## C8H8Br4 (P21/c), at 1 GPa
HSE06+D3(BJ) results
remark: without LO-TO splitting
highest phonon wavenumber at q = 0 (without LO–TO splitting): 3160 1/cm

## In6AlP3As4 (R3m)
DFT-LDA results
N(E) within ~0.4 eV of EF: 0.457 states/eV per atom